Simulation summary

Within rev-vdW-DF2, the band of the Mo-O stretch of O bonded to Mo and Si (mixed with the Si-O stretch of O bonded to Mo and Si; one mode per cell) at the reacting site before the step O-MoCl4* + SiH4 → O-MoHCl3* + SiH3Cl (earlier: MoCl5 binds at O-H and loses Cl as HCl) on α-cristobalite SiO2(101) with 4.9 single silanols per nm² (1.6 nm² cell) is found to have a mean length of the stretching bonds of 1.803 Å. The band of the symmetric N-H stretch of NH2 bonded to Hf (one mode per cell) at the reacting site before the step N-HfCl2(NH2)* + NH3 → N-HfCl(NH2)2* + HCl (earlier: HfCl4 binds at N-H and loses Cl as HCl, then NH3 replaces the grafted group's Cl with NH2, releasing HCl) on β-Si₃N₄(0001) surface terminated with 6.0 NH₂ and 6.0 NH per nm² (cell covering 1.5 square nanometres) was studied in r2SCAN+rVV10, where its mean length of the stretching bonds equals 1.017 Å and its Cartesian force constant between the bond's two atoms (along the bond) equals 40.2 eV/Å². Within PBEsol, the band of the Si-H stretch of SiH bonded to three Si (the higher in wavenumber of 2 such; one mode per cell) at the reacting site after the step SiH3CH3(g) → SiH3* + CH3* (at two bonded surface atoms (bare Si and bare Si)) on Si(110) surface with all other sites capped by H (cell covering 1.3 square nanometres) (remark: the product may have lower forms) is found to have a mean length of the stretching bonds of 1.505 Å. Within rev-vdW-DF2, the band of the Ga-O stretch of O bonded to Ga and Si (mixed with the antisymmetric Si-Cl stretch of Cl bonded to Si; Si-Cl stretch of Cl bonded to Si; one mode per cell) at the reacting site after the step O-H* + Si2Cl6 → O-Si(SiCl3)Cl2* + HCl (SiCl3 = trichlorosilyl) on OH-terminated amorphous InGaZnO₄ (6.9 OH nm⁻²) (cell covering 1.2 square nanometres) (remark: one small patch, and a learned potential made the glass; the product may have lower forms) is found to have a mean length of the stretching bonds of 1.830 Å. The band of the Al-O stretch of O bonded to Al and Mo (mixed with the Mo-O stretch of O bonded to Al and Mo; the lower in wavenumber of 2 such; one mode per cell) at the reacting site after the step MoO2Cl2 → MoO2Cl* + Cl* on bare Al(111) (1.1 nm² cell) was studied in r2SCAN+rVV10 (remark: the product may have lower forms), where its mean length of the stretching bonds equals 1.791 Å, its Cartesian force constant between the bond's two atoms (along the bond) equals 11.8 eV/Å² and its share of the named motion in the band equals 63 %. The band of the Mo-N stretch of NH bonded to two Hf and Mo (mixed with the skeletal bend at Hf bonded to N and five O; one mode per cell) at the reacting site after the step N-H* + MoO2Cl2 → N-MoO2Cl* + HCl on monoclinic HfO₂(001) surface after amination, with 3.8 bridging NH₂ per nm² and 3.8 bridging OH per nm² (cell covering 1.1 square nanometres) was studied in r2SCAN+rVV10 (remark: the product may have lower forms), where its mean length of the stretching bonds equals 2.063 Å, its Cartesian force constant between the bond's two atoms (along the bond) equals 7.6 eV/Å² and its share of the named motion in the band equals 33 %. Within r2SCAN+rVV10, the band of the Al-N stretch of NH2 bonded to Al (mixed with the motion of the slab's own bonds; 5 modes per cell) at the reacting site before the step N-H* + N-Hf(NH2)3* → (N)2Hf(NH2)2* + NH3 (earlier: HfCl4 binds at N-H and loses Cl as HCl, then NH3 replaces the grafted group's Cl with NH2, releasing HCl (three times)) on AlN(10-10), with one NH2 on each top Al and one H on each top N (0.9 nm² cell) is found to have a mean length of the stretching bonds of 1.825 Å, a Cartesian force constant between the bond's two atoms (along the bond) of 15.7 eV/Å² and a share of the named motion in the band of 60 %. The band of the symmetric Mo-F stretch of F bonded to Ir and Mo (mixed with the skeletal bend at Mo bonded to five F and Ir; the higher in wavenumber of 2 such; one mode per cell) at the reacting site after the step MoF6 → MoF5* + F* on bare iridium (111) substrate (cell covering 1.0 square nanometres) was studied in PBEsol (remark: the product may have lower forms), where its mean length of the stretching bonds equals 2.129 Å. The band of the C-H stretch of CH3 bonded to Al and Ru (the higher in wavenumber of 2 such; one mode per cell) at the reacting site after the step AlMe3 → AlMe2* + Me* on (2×2)-O/Ru(0001), 0.25 ML in hcp hollow sites (cell covering 1.0 square nanometres) was studied in r2SCAN+rVV10 (remark: the product may have lower forms), where its mean length of the stretching bonds equals 1.099 Å and its Cartesian force constant between the bond's two atoms (along the bond) equals 29.2 eV/Å². Within rev-vdW-DF2, the band of the symmetric Rh-C stretch of CH3 bonded to two Rh (one mode per cell) at the reacting site before the step Me* + H* → CH4 (earlier: CH4 dissociates at a bond to H) on bare Rh(111) (1.0 nm² cell) is found to have a mean length of the stretching bonds of 2.157 Å. The band of the antisymmetric Cu-O stretch of O bonded to three Cu (2 modes per cell) at the reacting site after the step MoO2Cl2 → MoOCl2* + O* on bare Cu(111) (0.9 nm² cell) was studied in rev-vdW-DF2 (remark: the product may have lower forms), where its mean length of the stretching bonds equals 1.886 Å. The band of the antisymmetric P-H stretch of PH2 bonded to Si (one mode per cell) at the reacting site after the step PH3(g) → PH2* + H* (at the two atoms of one dimer (bare Si and bare Si)) on clean Si0.75Ge0.25(001)-2×1 (2.4 nm² cell) was studied in r2SCAN+rVV10 (remark: the product may have lower forms), where its mean length of the stretching bonds equals 1.424 Å and its Cartesian force constant between the bond's two atoms (along the bond) equals 19.4 eV/Å². Within PBEsol, the band of the symmetric Mo-F stretch of F bonded to Mo (one mode per cell) at the reacting site after the step O-H* + O-MoF5* → (O)2MoF4* + HF (earlier: MoF6 binds at O-H and loses F as HF) on hydroxyl-terminated α-Al₂O₃(0001) (15.3 μ-OH/nm²) (cell covering 1.4 square nanometres) (remark: the product may have lower forms) is found to have a mean length of the stretching bonds of 1.885 Å. The band of the antisymmetric Zn-F stretch of F bonded to two Zn (mixed with the antisymmetric Zn-O stretch of O bonded to four Zn; antisymmetric Zn-F stretch of F bonded to three Zn; 9 modes per cell) on fluorinated wurtzite ZnO(10-10), with 11.9 F per nm² (1.3 nm² cell) was studied in rev-vdW-DF2, where its mean length of the stretching bonds equals 1.945 Å. The band of the Si-H stretch of SiH bonded to four Mo (one mode per cell) at the reacting site after the step SiH2Cl* → SiH2* + Cl* (earlier: SiH2Cl2 dissociates at its bond to Cl) on bare molybdenum (110) substrate (cell covering 1.1 square nanometres) was studied in rev-vdW-DF2 (remark: the product may have lower forms), where its mean length of the stretching bonds equals 1.499 Å. The band of the symmetric W-O stretch of O bonded to C and two W (one mode per cell) at the reacting site after the step Ru(dmbd)(CO)3 → Ru(dmbd)(CO)2* + CO* (dmbd = 2,3-dimethylbutadiene) on bare tungsten (110) substrate (cell covering 1.1 square nanometres) was studied in PBEsol (remark: the product may have lower forms), where its mean length of the stretching bonds equals 2.146 Å.